Simulation summary

(001)-oriented polar orthorhombic Hf0.5Zr0.5O2 (space group Pca2_1) between short-circuited titanium-terminated TiN(111) electrodes, 8 cation planes thick, ordered alloy, rock-salt TiN strained to fit the film, abrupt single-domain model, polarization counted from cubic fluorite, with W in place of all the outermost cations and 1 O added for each outermost cation at its top interface, polarized toward the top interface by HSE06 band edges on the r²SCAN+rVV10 line-up (remark: this method missed its lab check; sensitive to spin) → electron barrier Φe at the interface with negative bound polarization charge 1.50 eV, n-type Schottky barrier with polarisation pointing towards the interface 2.67 eV, p-type Schottky barrier with polarisation pointing away from the interface 4.33 eV, hole Schottky barrier height with polarization pointing toward the interface 3.15 eV